Calculated properties

Formula & Case & Theory & a-axis lattice constant [Å] & Unit-cell parameter b [Å] & Mean NN distance [Å] & Thickness excluding van der Waals radii [Å] & S–neighbour distance averaged over the 3 closest atoms [Å] \\
\hline
ReVS₄ & two-dimensional crystal & PBE & 3.126 & 5.432 & 2.355 & 3.059 & 2.366 \\